Computed values

The germanium–zirconium complex ($\mathrm{Ge_{Al}}$–$\mathrm{Zr_{Al}}$) in α-aluminium oxide (R$\bar{3}$c) (charge -1, spin 1/2, about C3 symmetry, nucleus: O with 4 Al at 1.86 to 1.98 Å, 3.03 Å from the atom with the most spin, mean of 3 alike) was studied in HSE06, where its atomic p spin population ρ$_p$ (PAW sphere) equals 0.009 electrons. The magnesium–copper complex ($\mathrm{Mg_{Hf}}$–$\mathrm{Cu_{i}}$) in monoclinic hafnium dioxide (charge 0, spin 1/2, about C1 symmetry, nucleus: O with 1 Cu at 1.91 Å, 2 Hf at 2.07 to 2.16 Å and 1 Mg at 2.14 Å, 1.91 Å from the atom with the most spin) was studied in HSE06, where its atomic p spin population ρ$_p$ (PAW sphere) equals 0.070 electrons. Within HSE06, substitutional cadmium on the silicon site ($\mathrm{Cd_{Si}}$) in quartz (silicon(IV) oxide) (P3$_2$21) (charge +2, spin 2, about C2 symmetry, nucleus: O with 1 Si at 1.68 Å and 1 Cd at 2.13 Å, with the most spin, mean of 4 alike) (remark: a lower, rearranged state exists; the ground state is unsure) is found to have an atomic p spin population ρ$_p$ (PAW sphere) of 0.692 electrons. Pd on Zr's site in monoclinic ZrO2 (P21/c) (charge -3, spin 1/2, about C1 symmetry, nucleus: O with 2 Zr at 1.95 to 2.06 Å and 1 Pd at 2.09 Å, 2.09 Å from the atom with the most spin) was studied in HSE06, where its atomic p spin population ρ$_p$ (PAW sphere) equals 0.027 electrons. Within HSE06, the aluminum–vacancy complex ($\mathrm{Al_{Zr}}$–$\mathrm{V_{O}}$) in ordered Hf$_{0.5}$Zr$_{0.5}$O$_2$ (Pc) (polar orthorhombic phase, Hf and Zr in alternate (001) planes, charge 0, spin 1/2, on the O site with 2 Hf and 2 Zr at a mean 2.19 Å, about C1 symmetry, nucleus: O with 2 Hf at 2.06 to 2.07 Å and 1 Zr at 2.17 Å, 5.12 Å from the atom with the most spin) is found to have an atomic p spin population ρ$_p$ (PAW sphere) of 0.008 electrons.